Computed values

SrLaTcN4 (space group P2_1/m); r2SCAN; electron m* (∥ b): 0.98 m₀; electron effective mass along a direction 3° from [001]: 1.0 m₀; effective mass of conduction electrons along a direction inclined 3° to the reciprocal lattice vector a*: 6.3 m₀
Mg2ZnSb2 (space group P3m1); r2SCAN; electron eff. mass (ab plane): 0.18 m₀; m_e* along c: 0.16 m₀
BaBi2F12 (space group P-1); r2SCAN+rVV10; electron effective mass at 2° from [111]: 0.93 m₀; m_e* (25° from [100]): 1.0 m₀; effective electron mass along a direction 16° from [010]: 1.1 m₀
CsCu3S2 (space group P-3m1); r2SCAN+rVV10; electron eff. mass (ab plane): 0.39 m₀; m_e* along c: 0.67 m₀
Ba2CaAl2P4 (space group C2/m); r2SCAN+rVV10; electron m* (∥ b): 0.17 m₀; electron effective mass along a direction 9° from [001]: 0.61 m₀; effective mass of conduction electrons along a direction inclined 9° to the reciprocal lattice vector a*: 1.2 m₀
CaV3O5 (space group P21/m); r2SCAN+U; electron effective mass along a direction 26° from [001]: 1.0 m₀; electron m* (∥ b): 6.3 m₀
BaPH (space group R3m); r2SCAN; electron eff. mass (ab plane): 0.51 m₀; m_e* along c: 0.39 m₀
h-LuFeO3 (space group P6_3cm); r2SCAN+U; electron eff. mass (ab plane): 4.5 m₀